compound; symmetry; system; functional; remark; reduction in lattice thermal conductivity at 300 K [%]; additional thermal resistivity at 300 K [m K/kW]
bixbyite In2O3; Ia-3; Ru on In's site, S6-symmetric In site, charge +2, 3 unpaired electrons, no free-carrier scattering, 1e20 defects/cm³; r²SCAN + T-matrix and Boltzmann transport; "this method missed its lab check on dopants that give free carriers; the defect's scattering is probably a little low; leaves out scattering by the defect's spin or reorientation; the change in the bonds probably reaches beyond the atoms calculated"; 7.7; 6.3
GaInZnO4; R3m; cobalt incorporated on the indium sublattice (CoIn), ordered cell, defect charge +1, 1 unpaired e⁻, free-carrier scattering omitted, n_d = 1e20 cm⁻³, isotropic average; r²SCAN + T-matrix and Boltzmann transport; "this method missed its lab check on dopants that give free carriers; the defect's scattering is probably a little low; leaves out scattering by the defect's spin or reorientation; the change in the bonds probably reaches beyond the atoms calculated; the real, disordered material conducts heat much less well; probably a little high, from the phonon mesh"; 11; 5.1
AlSb; F-43m; P on Al's site, charge +1, 1 unpaired electron, no free-carrier scattering, 1e20 defects/cm³; r²SCAN + T-matrix and Boltzmann transport; "this method missed its lab check on dopants that give free carriers; the defect's scattering is probably a little low; leaves out scattering by the defect's spin or reorientation"; 60; 24
wurtzite InN; P63mc; lanthanum incorporated on the indium sublattice (LaIn), direction-averaged, at a neutral defect density of 1e20 cm^-3; PBEsol (partly with r²SCAN force constants) + T-matrix and Boltzmann transport; "the same calculation in r2SCAN missed its lab check; the host's gap nearly or wholly closes in this functional"; 42; 6.5